Computed values

| Crystal | Symmetry | Functional | Density of electronic states g(E) within roughly 0.2 eV on either side of the Fermi level [states/eV per atom] | Hill shear modulus [GPa] | VRH-averaged elastic modulus E [GPa] | Elastic constant C11 [GPa] | Elastic constant C12 [GPa] | Elastic constant C44 [GPa] |
|---|---|---|---|---|---|---|---|---|
| La-Ru-Pb compound La₃RuPb | Pm3̄m, no. 221 | DFT (r2SCAN) | 0.524 | 26.94 | 69.35 | 92.26 | 35.31 | 25.97 |